First-principles data

Within transition-state theory on HSE06-D3(BJ)//r2SCAN+rVV10 with a ωB97M-V cluster correction, the reaction N-H* + InMe3 → N-InMe2* + CH4 (first ligand exchange) on α-cristobalite SiO2(101) with NH2 at an areal density of 4.9 × 10¹⁴ cm⁻² (1.63 nm² cell) (remark: r2SCAN+rVV10 missed its lab check on barriers; the surface is metastable, as it has a lower form) is found to have a log10 of the rate constant (s⁻¹) for reaction from the adsorbed state at 100 °C of -6.2, a log10 of the rate constant (s⁻¹) for reaction from the adsorbed state at 200 °C of -2.2, a log10 of the rate constant (s⁻¹) for reaction from the adsorbed state at 300 °C of 0.4 and a log10 of the rate constant (s⁻¹) for reaction from the adsorbed state at 400 °C of 2.3.